Relaxed structures from a DFT study of Zn at the coincidence interface of Rh(111) with O-terminated α-quartz SiO2(0001)

They can include metastable forms and reference structures, such as a clean host or a free molecule. Learned potentials proposed many of the starting structures, and made any amorphous part.

A periodic cell (O48Rh91Si20Zn), relaxed in r2SCAN with the first 25 atoms held:
160
Lattice="9.4058 2.3273 0 -6.7184 6.982 0 1.2485 0.1723 25.9086" pbc="T T T"
Si 6.759 2.801 22.11
Si -1.368 5.138 22.058
Si 3.538 5.823 22.062
Si 2.086 1.313 22.208
O 3.373 4.377 22.746
O -1.417 3.805 22.944
O 6.399 4.162 22.872
O -1.533 6.417 23.088
O -4.511 6.906 23.083
O 6.554 1.607 23.213
O 1.36 2.375 23.244
O 3.611 6.901 23.314
Rh -2.983 6.443 24.559
Rh 3.714 4.147 24.734
Rh -0.254 1.803 24.829
Rh 5.121 1.808 24.815
Rh 1.062 4.144 24.845
Rh 6.403 4.155 24.824
Rh -0.327 6.392 24.82
Rh 5.032 6.444 24.834
Rh 1.053 8.769 24.837
Rh 3.719 8.832 24.817
Rh 2.431 1.874 24.937
Rh -1.655 4.065 24.865
Rh 2.333 6.461 24.858
Rh 2.508 0.869 1.048
Rh 3.822 3.201 1.034
Rh 6.52 3.209 1.041
Rh -0.219 5.518 1.032
Rh 5.142 5.526 1.049
Rh 1.155 7.866 1.048
Rh -0.192 0.852 1.106
Rh -1.562 3.199 1.106
Rh 1.155 3.206 1.113
Rh -2.922 5.522 1.053
Rh 2.477 5.519 1.114
Rh -1.546 7.835 1.122
Rh 3.844 7.856 1.063
Rh 7.858 2.396 3.247
Rh -4.239 4.743 3.243
Rh -0.202 2.404 3.268
Rh 2.487 2.402 3.258
Rh 5.178 2.4 3.275
Rh -1.559 4.723 3.279
Rh 1.136 4.738 3.271
Rh 3.829 4.726 3.256
Rh 6.516 4.723 3.269
Rh -0.209 7.05 3.262
Rh -5.576 7.056 3.261
Rh -2.88 7.058 3.293
Rh 2.481 7.052 3.291
Rh 1.142 1.63 5.466
Rh 3.825 1.633 5.478
Rh 6.52 1.627 5.473
Rh -2.901 3.949 5.46
Rh -0.204 3.957 5.459
Rh 2.481 3.953 5.46
Rh 5.169 3.954 5.456
Rh 7.861 3.953 5.46
Rh -4.239 6.284 5.468
Rh -1.551 6.275 5.475
Rh 1.148 6.287 5.464
Rh 3.825 6.281 5.472
Rh 2.488 8.612 5.465
Rh -0.188 5.514 7.639
Rh 5.168 5.516 7.646
Rh -0.206 0.857 7.658
Rh 2.466 0.855 7.678
Rh -1.538 3.176 7.661
Rh 1.132 3.189 7.676
Rh 3.816 3.178 7.654
Rh 6.516 3.183 7.667
Rh -2.883 5.501 7.652
Rh 2.481 5.495 7.693
Rh -1.551 7.836 7.668
Rh 1.146 7.839 7.658
Rh 3.821 7.83 7.682
Rh 5.155 2.416 9.806
Rh 6.485 4.711 9.845
Rh -2.906 7.041 9.81
Rh 5.158 7.044 9.847
Rh -0.208 7.051 9.81
Rh -0.207 2.387 9.87
Rh 2.461 2.399 9.916
Rh 7.843 2.39 9.889
Rh -1.527 4.685 9.852
Rh 1.17 4.741 9.91
Rh 3.793 4.744 9.857
Rh -5.575 7.029 9.859
Rh 2.479 7.058 9.903
Rh 3.833 1.595 11.925
Rh -2.86 3.942 11.933
Rh -1.568 6.242 11.9
Rh 1.145 1.534 12.044
Rh 6.487 1.67 11.99
Rh -0.17 3.982 12.038
Rh 5.153 3.967 11.953
Rh 7.815 3.996 12.027
Rh 2.491 8.619 12.025
Rh -4.198 6.279 12.059
Rh 1.076 6.392 12.057
Rh 2.46 4.023 12.232
Zn 3.786 6.328 12.206
O 5.438 5.995 13.646
O 5.028 1.415 13.719
O 9.821 2.545 13.726
O 3.914 3.723 13.731
O 1.114 4.096 13.817
O 7.891 4.336 13.992
O 0.393 6.636 14.128
O -3.69 6.208 14.27
Rh -1.662 6.529 14.339
Si 4.374 2.559 14.75
Si 8.919 3.398 14.796
Si -3.595 4.669 14.84
Si 1.162 5.385 14.831
O 2.642 5.897 15.249
O -1.983 4.712 15.342
O 3.239 1.834 15.633
O 0.613 1.88 15.667
O 5.541 3.111 15.698
O 8.099 2.458 15.851
O 0.441 4.959 16.224
O 5.013 6.524 16.152
Si 1.92 1.579 16.548
Si 3.518 6.084 16.597
Si 6.708 2.538 16.662
Si -1.057 4.684 16.731
O -4.865 7.067 17.175
O -0.427 8.041 17.153
O -1.217 3.236 17.366
O 3.497 4.703 17.423
O 3.001 7.27 17.559
O 1.955 2.596 17.791
O -1.509 5.817 17.794
O 6.767 3.485 17.964
Si 3.759 8.504 18.29
Si -0.955 7.213 18.439
Si 2.628 3.863 18.502
Si 7.351 4.859 18.557
O 9.3 2.334 19.038
O 6.168 5.837 18.996
O 1.436 4.733 19.135
O -2.165 7.972 19.2
O 4.807 7.995 19.403
O 0.258 6.997 19.484
O 3.61 3.396 19.683
O -1.079 2.274 19.816
Si 5.697 6.872 20.139
Si 4.367 2.139 20.344
Si 9.111 3.283 20.332
Si 1.046 5.817 20.263
O 5.827 2.607 20.811
O 1.177 1.281 20.881
O -2.466 5.263 20.874
O 2.358 6.316 21.049
O 4.891 6.018 21.223
O 0.081 5.176 21.365
O 3.568 1.621 21.647
O 8.28 2.642 21.555

A periodic cell (O48Rh91Si20Zn), relaxed in r2SCAN with the first 25 atoms held:
160
Lattice="9.4058 2.3273 0 -6.7184 6.982 0 1.2485 0.1723 25.9086" pbc="T T T"
Si 6.759 2.801 22.11
Si -1.368 5.138 22.058
Si 3.538 5.823 22.062
Si 2.086 1.313 22.208
O 3.373 4.377 22.746
O -1.417 3.805 22.944
O 6.399 4.162 22.872
O -1.533 6.417 23.088
O -4.511 6.906 23.083
O 6.554 1.607 23.213
O 1.36 2.375 23.244
O 3.611 6.901 23.314
Rh -2.983 6.443 24.559
Rh 3.714 4.147 24.734
Rh -0.254 1.803 24.829
Rh 5.121 1.808 24.815
Rh 1.062 4.144 24.845
Rh 6.403 4.155 24.824
Rh -0.327 6.392 24.82
Rh 5.032 6.444 24.834
Rh 1.053 8.769 24.837
Rh 3.719 8.832 24.817
Rh 2.431 1.874 24.937
Rh -1.655 4.065 24.865
Rh 2.333 6.461 24.858
Rh 2.515 0.873 1.046
Rh 3.832 3.203 1.035
Rh 6.526 3.215 1.041
Rh -0.21 5.521 1.031
Rh 1.161 7.867 1.048
Rh -0.184 0.856 1.107
Rh -1.554 3.204 1.102
Rh 1.166 3.211 1.112
Rh -2.914 5.526 1.056
Rh 2.488 5.523 1.116
Rh 5.148 5.529 1.05
Rh -1.537 7.841 1.119
Rh 3.852 7.862 1.058
Rh 7.874 2.405 3.244
Rh -4.223 4.749 3.242
Rh -0.187 2.412 3.267
Rh 2.503 2.412 3.256
Rh 5.194 2.409 3.277
Rh -1.544 4.73 3.276
Rh 1.152 4.747 3.271
Rh 3.845 4.737 3.263
Rh 6.534 4.732 3.268
Rh -5.559 7.065 3.261
Rh -2.865 7.064 3.288
Rh -0.191 7.058 3.256
Rh 2.5 7.061 3.292
Rh 1.166 1.643 5.468
Rh 3.85 1.64 5.467
Rh 6.538 1.642 5.461
Rh -2.872 3.959 5.464
Rh -0.181 3.971 5.454
Rh 2.507 3.97 5.46
Rh 5.187 3.965 5.465
Rh 7.884 3.963 5.459
Rh -4.213 6.296 5.465
Rh -1.522 6.291 5.466
Rh 1.171 6.3 5.468
Rh 3.848 6.301 5.477
Rh 2.509 8.625 5.465
Rh -0.162 5.529 7.641
Rh 5.203 5.529 7.646
Rh -0.17 0.874 7.661
Rh 2.502 0.871 7.664
Rh -1.515 3.197 7.65
Rh 1.162 3.204 7.664
Rh 3.857 3.206 7.655
Rh 6.556 3.197 7.664
Rh -2.861 5.516 7.658
Rh 2.509 5.517 7.708
Rh -1.517 7.848 7.667
Rh 3.852 7.841 7.673
Rh 1.18 7.859 7.657
Rh 5.207 2.43 9.801
Rh -2.88 7.066 9.81
Rh -0.156 7.068 9.811
Rh 5.207 7.073 9.828
Rh -0.164 2.407 9.852
Rh 2.52 2.409 9.853
Rh 7.905 2.404 9.9
Rh -1.489 4.699 9.853
Rh 1.209 4.733 9.906
Rh 3.84 4.747 9.868
Rh 6.546 4.719 9.859
Rh -5.546 7.055 9.871
Rh 2.526 7.064 9.944
Rh 3.876 1.6 11.914
Rh -1.533 6.265 11.891
Zn 1.22 1.65 12.029
Rh 6.527 1.689 11.991
Rh -2.804 3.972 11.955
Rh -0.137 4.014 12.03
Rh 5.199 3.972 11.959
Rh 7.907 3.99 12.031
Rh 3.912 6.364 12.038
Rh -4.175 6.327 12.082
Rh 1.126 6.398 12.07
Rh 2.537 8.662 12.051
Rh 2.52 3.998 12.234
O 5.452 6.01 13.624
O 5.097 1.419 13.724
O 3.959 3.716 13.741
O 1.14 4.063 13.796
O 7.951 4.045 13.993
O 2.696 8.752 14.004
O 0.398 6.592 14.128
O -3.7 6.236 14.269
Rh -1.648 6.524 14.334
Si 4.44 2.557 14.758
Si 8.908 3.057 14.842
Si -3.625 4.695 14.833
Si 1.162 5.337 14.83
O -2.011 4.7 15.323
O 2.624 5.842 15.281
O 0.768 1.591 15.407
O 3.346 1.793 15.658
O 5.592 3.141 15.708
O 4.992 6.523 16.134
O 8.119 2.51 16.153
O 0.413 4.874 16.196
Si 1.967 1.502 16.468
Si 3.508 6.074 16.611
Si -1.084 4.615 16.71
Si 6.651 2.553 16.783
O -4.803 7.046 17.221
O -0.537 8.045 17.185
O -1.276 3.153 17.318
O 3.504 4.701 17.451
O 1.872 2.62 17.628
O 3.009 7.269 17.572
O -1.5 5.746 17.791
O 6.625 3.484 18.096
Si 3.756 8.508 18.308
Si 2.598 3.799 18.447
Si -0.97 7.142 18.452
Si 7.31 4.858 18.575
O 9.294 2.362 19.026
O 6.173 5.899 18.989
O 1.428 4.65 19.149
O -2.162 7.844 19.283
O 0.296 6.944 19.435
O 4.764 8.007 19.462
O 3.577 3.255 19.596
O -1.087 2.296 19.815
Si 1.058 5.771 20.247
Si 5.684 6.89 20.159
Si 4.368 2.079 20.348
Si 9.108 3.303 20.326
O 5.811 2.597 20.819
O 1.175 1.295 20.879
O -2.479 5.276 20.893
O 2.365 6.288 21.031
O 4.899 6 21.23
O 0.077 5.173 21.36
O 8.276 2.652 21.544
O 3.571 1.622 21.673

A periodic cell (O48Rh91Si20Zn), relaxed in r2SCAN with the first 25 atoms held:
160
Lattice="9.4058 2.3273 0 -6.7184 6.982 0 1.2485 0.1723 25.9086" pbc="T T T"
Si 6.759 2.801 22.11
Si -1.368 5.138 22.058
Si 3.538 5.823 22.062
Si 2.086 1.313 22.208
O 3.373 4.377 22.746
O -1.417 3.805 22.944
O 6.399 4.162 22.872
O -1.533 6.417 23.088
O -4.511 6.906 23.083
O 6.554 1.607 23.213
O 1.36 2.375 23.244
O 3.611 6.901 23.314
Rh -2.983 6.443 24.559
Rh 3.714 4.147 24.734
Rh -0.254 1.803 24.829
Rh 5.121 1.808 24.815
Rh 1.062 4.144 24.845
Rh 6.403 4.155 24.824
Rh -0.327 6.392 24.82
Rh 5.032 6.444 24.834
Rh 1.053 8.769 24.837
Rh 3.719 8.832 24.817
Rh 2.431 1.874 24.937
Rh -1.655 4.065 24.865
Rh 2.333 6.461 24.858
Rh 2.507 0.871 1.048
Rh 3.824 3.201 1.038
Rh 6.52 3.209 1.038
Rh -0.218 5.516 1.032
Rh 5.142 5.526 1.05
Rh 1.153 7.864 1.048
Rh -0.194 0.854 1.109
Rh -1.563 3.201 1.11
Rh 1.156 3.206 1.114
Rh -2.923 5.524 1.052
Rh 2.478 5.518 1.115
Rh -1.548 7.836 1.119
Rh 3.842 7.857 1.063
Rh 7.856 2.398 3.245
Rh -4.239 4.744 3.243
Rh -0.206 2.404 3.277
Rh 2.486 2.403 3.262
Rh 5.177 2.4 3.277
Rh -1.559 4.724 3.283
Rh 1.135 4.739 3.275
Rh 3.827 4.727 3.257
Rh 6.516 4.726 3.272
Rh -5.576 7.057 3.261
Rh -2.881 7.057 3.291
Rh -0.208 7.051 3.256
Rh 2.48 7.054 3.291
Rh 1.143 1.63 5.466
Rh 3.824 1.629 5.482
Rh 6.512 1.63 5.463
Rh 7.853 3.949 5.467
Rh -2.898 3.958 5.468
Rh -0.196 3.955 5.47
Rh 2.484 3.956 5.463
Rh 5.165 3.956 5.458
Rh -4.24 6.285 5.469
Rh -1.546 6.281 5.466
Rh 1.148 6.29 5.469
Rh 3.824 6.282 5.471
Rh 2.485 8.611 5.468
Rh -0.193 5.521 7.641
Rh 5.169 5.51 7.644
Rh -0.203 0.854 7.658
Rh 2.473 0.855 7.679
Rh -1.536 3.173 7.657
Rh 1.126 3.189 7.675
Rh 3.818 3.181 7.669
Rh 6.524 3.183 7.662
Rh -2.886 5.491 7.655
Rh 2.477 5.498 7.698
Rh -1.551 7.839 7.676
Rh 1.146 7.84 7.661
Rh 3.819 7.836 7.686
Rh 5.136 2.406 9.836
Rh -1.524 4.68 9.848
Rh 6.489 4.705 9.845
Rh -2.898 7.051 9.822
Rh -0.211 7.057 9.819
Rh 5.171 7.057 9.824
Rh -0.214 2.38 9.869
Rh 2.456 2.404 9.888
Rh 7.836 2.383 9.898
Rh 1.161 4.736 9.912
Rh 3.79 4.72 9.86
Rh -5.568 7.045 9.866
Rh 2.487 7.05 9.947
Rh -2.859 3.972 11.94
Rh -1.543 6.221 11.891
Rh 1.119 1.545 12.038
Zn 3.755 1.596 12.001
Rh 6.449 1.662 11.989
Rh -0.175 3.957 12.035
Rh 5.168 3.973 11.952
Rh 7.808 3.993 12.025
Rh 3.858 6.335 12.042
Rh 2.474 8.612 12.044
Rh -4.208 6.29 12.062
Rh 1.081 6.405 12.073
Rh 2.463 4.018 12.189
O 5.437 5.984 13.636
O 5.068 1.412 13.724
O 9.811 2.512 13.74
O 3.921 3.662 13.685
O 1.14 4.086 13.796
O 7.9 4.328 13.991
O 0.404 6.616 14.128
O -3.683 6.207 14.252
Rh -1.646 6.515 14.325
Si 4.404 2.542 14.743
Si 8.921 3.387 14.802
Si -3.599 4.673 14.83
Si 1.175 5.361 14.826
O -1.987 4.7 15.329
O 2.648 5.87 15.258
O 3.258 1.821 15.621
O 0.629 1.869 15.655
O 5.539 3.138 15.707
O 8.095 2.468 15.868
O 5.012 6.532 16.142
O 0.44 4.931 16.21
Si 1.938 1.577 16.536
Si 3.523 6.087 16.6
Si 6.7 2.548 16.671
Si -1.06 4.671 16.719
O -0.443 8.048 17.148
O -4.85 7.071 17.178
O -1.226 3.224 17.357
O 3.517 4.719 17.447
O 3.002 7.282 17.549
O 1.971 2.605 17.769
O -1.503 5.81 17.78
O 6.758 3.482 17.982
Si 3.761 8.51 18.288
Si -0.955 7.206 18.431
Si 2.638 3.862 18.503
Si 7.349 4.86 18.559
O 9.303 2.343 19.033
O 6.171 5.846 18.994
O 1.439 4.722 19.138
O -2.163 7.956 19.205
O 4.801 7.995 19.406
O 0.265 6.989 19.468
O 3.612 3.381 19.684
O -1.077 2.28 19.817
Si 5.695 6.875 20.14
Si 4.37 2.127 20.345
Si 9.112 3.288 20.331
Si 1.047 5.813 20.259
O 5.829 2.599 20.811
O 1.178 1.284 20.88
O -2.47 5.266 20.878
O 2.357 6.314 21.048
O 4.891 6.016 21.221
O 0.078 5.179 21.361
O 3.57 1.616 21.65
O 8.28 2.646 21.552

A periodic cell (O48Rh91Si20Zn), relaxed in r2SCAN with the first 25 atoms held:
160
Lattice="9.4058 2.3273 0 -6.7184 6.982 0 1.2485 0.1723 25.9086" pbc="T T T"
Si 6.759 2.801 22.11
Si -1.368 5.138 22.058
Si 3.538 5.823 22.062
Si 2.086 1.313 22.208
O 3.373 4.377 22.746
O -1.417 3.805 22.944
O 6.399 4.162 22.872
O -1.533 6.417 23.088
O -4.511 6.906 23.083
O 6.554 1.607 23.213
O 1.36 2.375 23.244
O 3.611 6.901 23.314
Rh -2.983 6.443 24.559
Rh 3.714 4.147 24.734
Rh -0.254 1.803 24.829
Rh 5.121 1.808 24.815
Rh 1.062 4.144 24.845
Rh 6.403 4.155 24.824
Rh -0.327 6.392 24.82
Rh 5.032 6.444 24.834
Rh 1.053 8.769 24.837
Rh 3.719 8.832 24.817
Rh 2.431 1.874 24.937
Rh -1.655 4.065 24.865
Rh 2.333 6.461 24.858
Rh 2.509 0.87 1.047
Rh 3.825 3.201 1.037
Rh 6.519 3.211 1.039
Rh -0.218 5.517 1.03
Rh 5.141 5.527 1.049
Rh -0.193 0.853 1.108
Rh -1.563 3.2 1.108
Rh 1.156 3.206 1.114
Rh -2.92 5.523 1.056
Rh 2.478 5.518 1.114
Rh -1.545 7.836 1.121
Rh 1.154 7.864 1.051
Rh 3.845 7.858 1.06
Rh 7.861 2.396 3.249
Rh -4.238 4.743 3.244
Rh -0.201 2.406 3.27
Rh 2.488 2.405 3.26
Rh 5.179 2.401 3.276
Rh -1.558 4.724 3.282
Rh 1.136 4.741 3.274
Rh 3.829 4.728 3.256
Rh 6.517 4.724 3.27
Rh -5.574 7.057 3.259
Rh -2.881 7.057 3.291
Rh -0.208 7.052 3.263
Rh 2.483 7.054 3.29
Rh 1.145 1.631 5.468
Rh 3.824 1.629 5.476
Rh 6.512 1.638 5.466
Rh -2.899 3.951 5.469
Rh -0.203 3.957 5.461
Rh 2.484 3.955 5.464
Rh 5.166 3.958 5.459
Rh 7.862 3.952 5.456
Rh -4.236 6.284 5.469
Rh -1.545 6.28 5.468
Rh 1.142 6.284 5.476
Rh 3.825 6.281 5.467
Rh 2.492 8.606 5.472
Rh -0.205 0.86 7.654
Rh 2.47 0.856 7.679
Rh -1.539 3.171 7.659
Rh 1.135 3.187 7.674
Rh 3.82 3.188 7.667
Rh 6.519 3.173 7.661
Rh -2.891 5.494 7.664
Rh -0.195 5.514 7.652
Rh 2.483 5.5 7.696
Rh 5.173 5.517 7.654
Rh -1.551 7.835 7.669
Rh 1.148 7.839 7.651
Rh 3.813 7.838 7.673
Rh 5.161 2.424 9.812
Rh -1.52 4.693 9.834
Rh -2.889 7.035 9.812
Rh -0.19 7.067 9.809
Rh -0.208 2.397 9.867
Rh 2.465 2.395 9.92
Rh 7.854 2.397 9.883
Rh 1.173 4.737 9.901
Rh 3.801 4.737 9.864
Rh 6.493 4.724 9.855
Rh -5.568 7.036 9.857
Rh 5.18 7.045 9.857
Rh 2.49 7.051 9.94
Rh 3.842 1.587 11.926
Rh -1.548 6.252 11.892
Rh 6.492 1.692 11.989
Rh -0.115 3.946 12.018
Zn -2.76 3.962 12.032
Rh 5.141 3.973 11.969
Rh 7.84 3.993 11.994
Rh -4.179 6.3 12.048
Rh 3.859 6.35 12.027
Rh 2.486 8.611 12.039
Rh 1.145 1.545 12.051
Rh 1.085 6.397 12.064
Rh 2.484 3.994 12.245
O 5.457 6.011 13.576
O 5.022 1.411 13.724
O 9.816 2.544 13.729
O 3.923 3.729 13.747
O 1.134 4.098 13.819
O 7.887 4.339 13.973
O 0.382 6.629 14.122
O -3.7 6.203 14.253
Rh -1.672 6.522 14.336
Si 4.37 2.552 14.758
Si 8.909 3.405 14.79
Si -3.619 4.659 14.809
Si 1.156 5.385 14.832
O -2.004 4.699 15.32
O 2.624 5.908 15.258
O 3.23 1.826 15.633
O 0.605 1.883 15.663
O 5.534 3.104 15.709
O 8.091 2.466 15.846
O 5.003 6.506 16.124
O 0.42 4.95 16.214
Si 1.91 1.576 16.545
Si 3.513 6.077 16.596
Si 6.706 2.533 16.667
Si -1.081 4.678 16.714
O -4.875 7.062 17.168
O -0.422 8.033 17.152
O -1.239 3.231 17.354
O 3.491 4.692 17.416
O 3.011 7.258 17.571
O 1.949 2.587 17.793
O -1.527 5.815 17.777
O 6.763 3.476 17.972
Si 3.76 8.501 18.293
Si -0.961 7.203 18.432
Si 2.626 3.854 18.5
Si 7.344 4.855 18.555
O 9.3 2.33 19.04
O 6.161 5.833 18.996
O 1.436 4.723 19.137
O -2.165 7.967 19.196
O 4.814 8.002 19.404
O 0.251 6.98 19.478
O 3.613 3.39 19.678
O -1.077 2.275 19.808
Si 5.697 6.873 20.139
Si 4.369 2.134 20.341
Si 9.111 3.284 20.33
Si 1.045 5.81 20.263
O 5.828 2.602 20.811
O 1.176 1.283 20.88
O -2.462 5.261 20.87
O 2.358 6.313 21.047
O 4.892 6.022 21.224
O 0.084 5.173 21.37
O 3.567 1.618 21.644
O 8.28 2.646 21.553

A periodic cell (O48Rh91Si20Zn), relaxed in r2SCAN with the first 25 atoms held:
160
Lattice="9.4058 2.3273 0 -6.7184 6.982 0 1.2485 0.1723 25.9086" pbc="T T T"
Si 6.759 2.801 22.11
Si -1.368 5.138 22.058
Si 3.538 5.823 22.062
Si 2.086 1.313 22.208
O 3.373 4.377 22.746
O -1.417 3.805 22.944
O 6.399 4.162 22.872
O -1.533 6.417 23.088
O -4.511 6.906 23.083
O 6.554 1.607 23.213
O 1.36 2.375 23.244
O 3.611 6.901 23.314
Rh -2.983 6.443 24.559
Rh 3.714 4.147 24.734
Rh -0.254 1.803 24.829
Rh 5.121 1.808 24.815
Rh 1.062 4.144 24.845
Rh 6.403 4.155 24.824
Rh -0.327 6.392 24.82
Rh 5.032 6.444 24.834
Rh 1.053 8.769 24.837
Rh 3.719 8.832 24.817
Rh 2.431 1.874 24.937
Rh -1.655 4.065 24.865
Rh 2.333 6.461 24.858
Rh 2.508 0.87 1.048
Rh 3.826 3.201 1.035
Rh 6.521 3.21 1.041
Rh -0.219 5.517 1.03
Rh 5.143 5.527 1.049
Rh 1.154 7.864 1.049
Rh -0.191 0.852 1.106
Rh -1.561 3.2 1.108
Rh 1.156 3.205 1.117
Rh -2.921 5.523 1.055
Rh 2.478 5.518 1.115
Rh -1.546 7.836 1.12
Rh 3.844 7.857 1.063
Rh 7.859 2.398 3.245
Rh -4.239 4.743 3.243
Rh -0.201 2.405 3.275
Rh 2.489 2.404 3.262
Rh 5.179 2.399 3.276
Rh -1.556 4.724 3.28
Rh 1.139 4.737 3.276
Rh 3.828 4.726 3.255
Rh 6.517 4.724 3.269
Rh -5.574 7.058 3.263
Rh -2.88 7.056 3.29
Rh -0.206 7.051 3.257
Rh 2.483 7.054 3.292
Rh 1.137 1.627 5.479
Rh 3.823 1.627 5.474
Rh 6.513 1.632 5.466
Rh -2.9 3.952 5.461
Rh -0.204 3.964 5.466
Rh 2.489 3.95 5.472
Rh 5.168 3.956 5.455
Rh 7.861 3.954 5.457
Rh -4.237 6.283 5.471
Rh -1.547 6.281 5.467
Rh 1.15 6.287 5.465
Rh 3.827 6.283 5.469
Rh 2.487 8.611 5.466
Rh -0.192 5.511 7.634
Rh 5.172 5.51 7.644
Rh -0.199 0.86 7.657
Rh 2.476 0.86 7.679
Rh -1.537 3.174 7.66
Rh 1.135 3.192 7.678
Rh 3.815 3.188 7.659
Rh 6.52 3.176 7.665
Rh -2.884 5.499 7.663
Rh 2.478 5.5 7.698
Rh -1.544 7.838 7.668
Rh 1.147 7.836 7.655
Rh 3.821 7.832 7.686
Rh 5.182 2.405 9.827
Rh -2.89 7.053 9.813
Rh -0.198 7.068 9.82
Rh 5.172 7.053 9.823
Rh -0.202 2.39 9.874
Rh 2.467 2.39 9.923
Rh 7.864 2.392 9.855
Rh -1.518 4.685 9.852
Rh 1.168 4.735 9.91
Rh 3.795 4.72 9.861
Rh 6.502 4.695 9.851
Rh -5.566 7.042 9.858
Rh 2.483 7.057 9.945
Rh 3.85 1.59 11.927
Rh -2.864 3.952 11.939
Rh -1.584 6.236 11.895
Rh 1.137 1.542 12.048
Rh -0.173 3.995 12.04
Rh 5.165 3.963 11.964
Rh 7.826 4.006 12.021
Rh 3.859 6.335 12.04
Rh 1.074 6.418 12.05
Rh 2.49 8.607 12.035
Zn 6.546 1.702 12.123
Rh -4.188 6.288 12.078
Rh 2.47 3.995 12.211
O 5.438 5.999 13.638
O 5.034 1.432 13.741
O 9.816 2.534 13.731
O 3.921 3.732 13.73
O 1.125 4.11 13.8
O 7.903 4.344 13.991
O 0.39 6.645 14.12
O -3.696 6.217 14.268
Rh -1.665 6.535 14.338
Si 4.37 2.569 14.759
Si 8.918 3.397 14.798
Si -3.606 4.68 14.839
Si 1.161 5.392 14.822
O -1.995 4.713 15.337
O 2.632 5.906 15.254
O 3.231 1.848 15.64
O 0.61 1.877 15.671
O 5.53 3.13 15.715
O 8.086 2.46 15.846
O 5.004 6.527 16.146
O 0.432 4.956 16.208
Si 1.916 1.583 16.553
Si 3.51 6.087 16.599
Si 6.701 2.545 16.666
Si -1.064 4.684 16.724
O -4.863 7.068 17.178
O -0.435 8.047 17.153
O -1.222 3.238 17.362
O 3.491 4.705 17.423
O 3 7.272 17.565
O 1.946 2.596 17.799
O -1.51 5.819 17.788
O 6.772 3.484 17.973
Si 3.759 8.507 18.294
Si -0.958 7.214 18.437
Si 2.626 3.863 18.504
Si 7.352 4.863 18.558
O 9.301 2.339 19.038
O 6.167 5.84 18.995
O 1.435 4.734 19.138
O -2.167 7.97 19.201
O 4.806 7.997 19.407
O 0.257 6.997 19.48
O 3.612 3.395 19.681
O -1.076 2.281 19.816
Si 5.696 6.873 20.139
Si 4.367 2.139 20.344
Si 9.111 3.288 20.332
Si 1.045 5.82 20.263
O 5.827 2.605 20.811
O 1.177 1.283 20.881
O -2.466 5.263 20.874
O 2.358 6.318 21.049
O 4.891 6.017 21.222
O 0.081 5.18 21.367
O 3.567 1.623 21.647
O 8.28 2.646 21.553
